amorphous Ga$_{2}$O$_{3}$, Ga atom (neighbours O at 1.82, 1.87, 1.87 and 1.89 Å; nearest metal Ga at 2.82 Å; 2.04 Å from the defect) at an O vacancy (charge +1; the missing O was bonded to 3 Ga; nearest metals Ga at 1.9 Å, Ga at 2.0 Å, Ga at 2.2 Å, Ga at 3.1 Å and Ga at 3.3 Å)
functional: HSE06 on r2SCAN geometries
remark: not checked against measurements; a learned potential made the glass; this method's Ga and In couplings were 30 to 70% too small in two measured radicals; the isotropic part lacks core polarization; this form is never the stable one in HSE06
isotropic ⁶⁹Ga hyperfine interaction A$_{iso}$: 132 MHz
principal value of A(⁶⁹Ga) with the smallest magnitude: 123 MHz
principal ⁶⁹Ga hyperfine coupling constant of intermediate magnitude: 124 MHz
largest-magnitude principal component of the gallium-69 hyperfine interaction: 150 MHz

SiC in P63mc, Ge on C's site at the stacking fault (4,1) on (0001), 4H polytype, Zhdanov numbers counted towards the Si face, charge 0, relative to its hexagonal site in the bulk
functional: HSE06 on r2SCAN geometries (VASP)
remark: not checked against measurements
relative defect energy ΔE at a cubic (k) site 0.3 Å from the fault mid-plane towards the anion-polar face: 0.015 eV
site energy at 2.2 Å from the fault center toward the cation face (cubic stacking): -0.002 eV
site energy ΔE in a hexagonal (h) stacking environment, 4.7 Å from the centre of the planar defect towards the cation-terminated face: -0.012 eV

α-quartz SiO$_{2}$, Te$_{\mathrm{O}}$, net spin 2 μB at charge +2 and 1 μB at charge +1, in a metastable form at charge +2
functional: DD-r2SCAN
ΔQ (+2/+1): 9.48 amu^½ Å
max. atomic displacement, +2/+1: 1.14 angstrom

SiCl$_{2}$OCH(CH$_{3}$)$_{2}$(a) → SiClOCH(CH$_{3}$)$_{2}$(a) + Cl(a) step on the C49-TiSi$_{2}$(021) slab terminated by Si (bulk cell with a < c < b)
functional: harmonic transition-state theory on rev-vdW-DF2
remark: this method missed its lab check on barriers; the barrier may be too low, as DFT didn't follow the whole path
log₁₀ of the forward rate constant k$_{f}$ (s⁻¹) at 200 °C: 9.7
log₁₀ of the forward rate constant k$_{f}$ (s⁻¹) at 300 °C: 10.3
log₁₀ of the forward rate constant k$_{f}$ (s⁻¹) at 400 °C: 10.7
log10 of the backward rate constant in site⁻¹ s⁻¹ at 300 °C and unit coverages: 5.9

gas-phase electron-impact dissociative ionization e + NbF$_{4}$(NCO) → NbF$_{3}$(NCO)⁺ + F + 2e
functional: PBE0-D3(BJ)//ωB97X-D3(BJ)
remark: not checked against measurements
thermochemical threshold at 0 K: 12.77 eV

2H-WS2 in P63/mmc, interstitial Au, with the pure elements as reservoirs
functional: r2SCAN+rVV10 with HSE06 band edges
remark: a lower state may be missing; not checked against measurements
formation energy (E$_{F}$ = E$_{g}$/2): 3.02 eV
equilibrium charge state for a mid-gap Fermi level: 1 e

neutral Zn atom interacting with a neutral As atom in vacuum, lowest electronic state found
functional: scalar-relativistic r2SCAN
energy of the HOMO with the atoms 0.6 Å apart: -2.10 eV
energy of the HOMO with the atoms 0.7 Å apart: -2.07 eV
energy of the HOMO with the atoms 0.8 Å apart: -6.48 eV
energy of the HOMO with the atoms 0.9 Å apart: -6.97 eV
energy of the HOMO with the atoms 1 Å apart: -6.55 eV
energy of the HOMO with the atoms 1.1 Å apart: -6.47 eV

neutral F atom interacting with a neutral Ne atom in vacuum, lowest electronic state found, relative to the separate atoms
functional: scalar-relativistic Hartree-Fock
remark: not checked against measurements
interatomic potential at 1.3 Å: 6.875 eV
interatomic potential at 1.4 Å: 4.427 eV
interatomic potential at 1.5 Å: 2.848 eV
interatomic potential at 1.6 Å: 1.829 eV
interatomic potential at 1.8 Å: 0.748 eV
interatomic potential at 2 Å: 0.303 eV

loss of one H atom from adsorbed CH$_{3}$CHCH$_{2}$ to the surface, forming CH$_{2}$CHCH$_{2}$* and H*, on Si-terminated CoSi$_{2}$(111)
functional: rev-vdW-DF2
remark: this method missed its lab check
E$_{TS}$ − E$_{IS}$, with the adsorbed reactant as initial state: 0.67 eV
transition-state energy referenced to the vapour-phase reactant: 0.02 eV

amorphous Al$_{2}$O$_{3}$ surface with an OH density of 7.2 nm⁻², tetrakis(dimethylamido)hafnium adsorbed on a full inhibitor layer of acetic acid (bound by AcOH + OH* → C2H3O2* + H2O; 5.4 per nm²), less one molecule per cell,, 1.11 nm² cell
functional: transition-state theory on HSE06-D3(BJ)//r2SCAN+rVV10
remark: not checked against measurements; one patch of a glass that a learned potential made; the reference layer relaxed to a lower form; the slab has a lower form; with estimated vibrations
decadic logarithm of the molecular desorption rate constant in s⁻¹ at 150 °C: 12.0

a free-standing (001) film of 6 cation layers cut from polar orthorhombic (Pca21) HfO2, polar axis c, with 1 × (F⁻ added on the positive face and H⁺ added on the negative face) per 26 Å² cell
functional: one-shot HSE06 on r2SCAN+rVV10 orbitals and geometries
remark: not checked against measurements; rough, as the bare film leaves this phase
ΔE per surface charge pair added by HF uptake, vs. the bare slab (negative if favorable): -0.603 eV

gaseous SnF(NH2), name: amidofluorotin
functional: binary-encounter-Bethe (BEB) theory on Hartree-Fock orbitals with an ωB97M-V threshold
remark: not checked against measurements
⟨σ$_{ion}$ v⟩ for Maxwellian electrons at kT_e = 2 eV: 2.2e-16 m³/s
⟨σ$_{ion}$ v⟩ for Maxwellian electrons at kT_e = 3 eV: 1.7e-15 m³/s
⟨σ$_{ion}$ v⟩ for Maxwellian electrons at kT_e = 5 eV: 1e-14 m³/s
⟨σ$_{ion}$ v⟩ for Maxwellian electrons at kT_e = 10 eV: 5.1e-14 m³/s

gas-phase ion-pair formation e⁻ + AsH2(SiMe3) → AsH2⁻ + SiMe3⁺ + e⁻
functional: r2SCAN-D4//ωB97X-D3(BJ)
remark: not checked against measurements
thermochemical threshold at 0 K: 7.93 eV

IrO$_{2}$ in P4$_{2}$/mnm, tetragonal, F$_{\mathrm{i}}$ migration, in the fastest direction, along [001]
functional: PBEsol + harmonic transition-state theory on rescaled r2SCAN geometries and vibrations
remark: not checked against measurements; most of the impurity would be trapped at vacancies, so a measured diffusivity would be lower
log10 diffusivity (m²/s, T = 100 °C): -10.4
log10 diffusivity (m²/s, T = 400 °C): -8.5
log10 diffusivity (m²/s, T = 800 °C): -7.6
Arrhenius activation energy E$_{a}$ of diffusion at 400 °C: 0.31 eV
base-10 logarithm of the Arrhenius prefactor for diffusion in m²/s at 400 °C: -6.2

non-crystalline Ga-Zn oxide of metal composition Ga:Zn = 1:5, O atom (of a hydroxyl; neighbours Zn at 1.98 Å (which has 4 O), Zn at 2.02 Å (4 O), Zn at 2.06 Å (4 O); H at 0.970 Å; 0.97 Å from the defect) at interstitial H (charge -1; as a hydroxyl; nearest metals Zn at 2.5 Å, Zn at 2.5 Å, Zn at 2.6 Å, Zn at 2.6 Å and Zn at 3.1 Å)
functional: LAK on r2SCAN geometries
remark: such values missed their lab check; a learned potential made the glass; metals trap two of the electrons, and in HSE06 such forms are almost never as stable as charge +1; includes a lasting rearrangement of the glass
oxygen-17 quadrupolar coupling C_Q: -7.03 MHz
quadrupole asymmetry parameter η: 0.27

non-crystalline In-Zn oxide of metal composition In:Zn = 1:3, Zn atom (bonded to 4 O at 1.96 to 2.07 Å), defect-free, quenched sample 4
functional: r2SCAN with semicore states
remark: such values missed their lab check; a learned potential made the glass
⁶⁷Zn NQCC (C_Q): 34.9 MHz

otherwise hydrogen-covered silicon (111) face, band of the Si-H stretch of SiH bonded to three Si (3 modes per cell) at the reacting site after the step SiH2Cl2(g) → SiHCl2* + H* (at two neighbouring top atoms (bare Si and bare Si)), 1.2 nm² cell
functional: rev-vdW-DF2
remark: not checked against measurements; the product may have lower forms
infrared band strength per cell for out-of-plane polarisation: 22 km/mol

Cu in Fm$\bar{3}$m, cubic, step kink (step edge ∥ [1$\bar{1}$0]) on the (110) surface, unreconstructed, from the vicinal (15 17 -3) surface with kinks 7.6 Å apart and terraces 9.5 Å wide, for the Cu atom with 10 neighbours within 3.03 Å
functional: DFT-PBEsol
outward relaxation perpendicular to the vicinal surface relative to the bulk-terminated position: 0.02 angstrom
average relative bond-length change Δd/d$_{bulk}$: -0.4 %
ε$_{d}$ − E$_{F}$ (occupied states only): -2.69 eV

the reaction Zn(iPr-amd)(C2H5)* → Zn(C2H5)* + iPr-amd* on Co(0001), iPr-amd: N,N'-diisopropylacetamidinate
functional: rev-vdW-DF2
remark: this method puts whole depositions too far uphill
surface reaction energy ΔE, each adsorbate in its own cell: -0.38 eV

wurtzite AlN with Hf on 4.17% of the cation sites and C on 4.17% of the anion sites, stress-free, one quasi-random Al46Hf2C2N46 cell
functional: r2SCAN+rVV10
V per cation: 21.17 Å^3
c/a: 1.580
mean dimensionless internal parameter, u: 0.3863

gaseous SnMe3(CH2Ph), name: (benzyl)trimethyltin
functional: binary-encounter-Bethe (BEB) theory on Hartree-Fock orbitals with an ωB97M-V threshold
remark: not checked against measurements
peak electron-impact TICS: 28.0 Å²
peak position of the electron-impact ionization cross section: 70 eV

short-circuited Ru(0001)/Hf$_{0.5}$Zr$_{0.5}$O$_{2}$(111)/Ru(0001) capacitor with a polar Pca2_1 film, 6 cation planes thick, ordered alloy, hcp Ru strained to fit the film, abrupt single-domain model, polarization counted from cubic fluorite, with 1/2 O removed and 1/2 F added for each outermost cation at its top interface, polarized toward the top interface, at the interface that the polarization points away from
functional: r2SCAN+rVV10
remark: not checked against measurements
surface density of contacts between the film's O and the electrode's Ru: 11.0 per nm²
minimum d(O–Ru) across the interface (film O, electrode Ru): 1.98 angstrom
average O–Ru contact length (O in the film, Ru in the electrode): 2.18 angstrom
surface density of contacts between the film's Zr and the electrode's Ru: 17.7 per nm²
minimum d(Zr–Ru) across the interface (film Zr, electrode Ru): 2.95 angstrom
average Zr–Ru contact length (Zr in the film, Ru in the electrode): 3.43 angstrom

thermal ALD of IrAl on Al/Ir-terminated IrAl(110) from Ir(EtCp)(cod), then Al(CH3)2Cl, then H2, doses: 10 Pa for 2 s then 100 Pa for 10 s then 100 Pa for 10 s, with 5 s purges, cod: 1,5-cyclooctadiene
functional: a mean-field microkinetic model on rev-vdW-DF2 (worse than guessing on published processes)
remark: this model missed its lab check; the model has no sink for the precursor's carbon, so any that stays limits growth; saturation is unsure, as dense layers rebuild the surface; no growth of IrAl; that may be false, as this functional puts deposition too far uphill; not yet steady
net growth per cycle (GPC) of Al at 300 °C: 0.097 atoms/nm²
net growth per cycle (GPC) of Ir at 300 °C: 0.00 atoms/nm²

Mn substituting for one Mo atom in the first layer of the Mo(110) surface
functional: rev-vdW-DF2
h_Mn above the clean-surface top atomic plane: -0.05 angstrom
off-site relaxation distance of manganese: 0.05 angstrom
Mn–Mo NN distance: 2.63 angstrom
net Bader charge of Mn: 0.04 e
change in the slab's magnetic moment: 2.6 μB
maximum host-atom displacement: 0.04 angstrom

GaN in P6$_{3}$mc, hexagonal, yttrium on the gallium site at the (10$\bar{1}$0) inversion domain boundary (IDB*), charge 0
functional: PBEsol on r2SCAN geometries
remark: not checked against measurements
E$_{seg}$ at the site nearest the fault plane, negative for binding: -0.149 eV

SiH(NMe2)3 adsorbed on bare RuAl(110), coverage 1.00 per nm², intact
functional: r2SCAN+rVV10
remark: at best metastable, as a reacted form is lower in r2SCAN+rVV10
shortest N-Ru bond length between adsorbate and surface: 2.32 angstrom
largest Δd(Si-N) on adsorption: 0.075 angstrom
largest Δd(C-N) on adsorption: 0.046 angstrom
largest Δd(Si-H) on adsorption: -0.019 angstrom

A-La$_{2}$O$_{3}$, Co$_{\mathrm{La}}$, in its lowest form at each charge
functional: hybrid DFT (HSE06)
remark: the supercell may bias an open shell's anisotropy; not checked against measurements
change in defect formation energy at -1.5% volumetric strain under hydrostatic deformation, charge state -2, Fermi level at the VBM: 50 meV
change in defect formation energy at +1.5% volumetric strain under hydrostatic deformation, charge state -2, Fermi level at the VBM: -70 meV
strain-induced shift in formation energy under -2% in-plane biaxial strain on (001), q = -2, E$_{F}$ = E$_{VBM}$: 40 meV
strain-induced shift in formation energy under +2% in-plane biaxial strain on (001), q = -2, E$_{F}$ = E$_{VBM}$: -382 meV
formation enthalpy change of the defect in charge state -2 with uniaxial loading along [100] to -1% strain, preferred orientation, Fermi energy at the valence-band edge: -69 meV
formation enthalpy change of the defect in charge state -2 with uniaxial loading along [100] to +1% strain, preferred orientation, Fermi energy at the valence-band edge: -60 meV

TiN(111) capped by 1 ML O in the next-layer N positions, with one in three O bearing H, (ethylcyclopentadienyl)(pyrrolyl)ruthenium adsorbed, 0.93 nm² cell
functional: transition-state theory on optB88-vdW//r2SCAN+rVV10
remark: not checked against measurements
activation energy of non-dissociative desorption at 250 °C (Arrhenius): 1.40 eV
decadic logarithm of the molecular desorption rate constant in s⁻¹ at 150 °C: 2.0
decadic logarithm of the molecular desorption rate constant in s⁻¹ at 250 °C: 5.2
decadic logarithm of the molecular desorption rate constant in s⁻¹ at 350 °C: 7.4
decadic logarithm of the molecular desorption rate constant in s⁻¹ at 450 °C: 8.9

amorphous InGaZnO$_{4}$, O atom (bonded to 1 In, 2 Ga and 1 Zn at 1.85 to 2.40 Å), defect-free, quenched sample 2
functional: LAK on r2SCAN geometries
remark: such values missed their lab check; a learned potential made the glass
oxygen-17 quadrupolar coupling C_Q: 3.44 MHz

zinc-blende GaAs in F$\bar{4}$3m, cubic, B$_{\mathrm{Ga}}$, charge 0, Td symmetry
functional: DFT (r2SCAN)
⟨d(B–As)⟩ (defect B, 4 neighbors, 64-site cell, 1 k-point): 2.178 angstrom
net spin magnetic moment: 0 μB

Rh(CH$_{2}$CHCH$_{2}$)$_{3}$/NH$_{3}$ thermal ALD process for Rh on Rh(211), doses: 10 Pa for 2 s then 100 Pa for 10 s, with 5 s purges
functional: a mean-field microkinetic model on rev-vdW-DF2 (worse than guessing on published processes)
remark: this model missed its lab check; every site acts as a step edge in the model; the precursor already loosens a ligand as it lands; the model has no sink for the precursor's carbon, so any that stays limits growth; self-limited growth
net growth per cycle (GPC) of Rh at 400 °C: 1.4 atoms/nm²

beta-Si$_{3}$N$_{4}$ (0001) with 6.0 OH and 6.0 NH groups per nm², reaction O-H* + HfCp2Cl2 → O-Hf(C5H5)Cl2* + CpH (HfCp2Cl2 = dichlorobis(cyclopentadienyl)hafnium), 1.50 nm² cell, gas at 10 Pa
functional: transition-state theory on optB88-vdW//r2SCAN+rVV10
remark: r2SCAN+rVV10 missed its lab check on sticking probabilities; the slab has a lower form; with estimated vibrations
log10[k(250 °C)/s⁻¹] for the adsorbed precursor state reacting: -1.7